{"compound": "CoAg3", "space_group": "#47", "method": "MACE-MPA-0 (machine-learned potential)", "GH [GPa]": 33.30, "E_Hill [GPa]": 89.84, "isotropic Poisson ratio (VRH)": 0.349, "vL (polycrystal) [km/s]": 3.842, "isotropic aggregate VS [km/s]": 1.850, "Debye temperature (elastic) [K]": 244.1}
{"compound": "cubic Rb3Bi", "method": "PBE+D3(BJ)", "average volume per atom [Å³ per atom]": 44.2}
{"compound": "HfSi2GeO8", "space_group": "#8", "method": "LDA", "electron band mass [m_e]": 0.53}
{"compound": "CdCl2", "system": "sheet, biaxial in-plane strain ε = +1%", "method": "r²SCAN", "valence band maximum below the vacuum level [eV]": 8.40}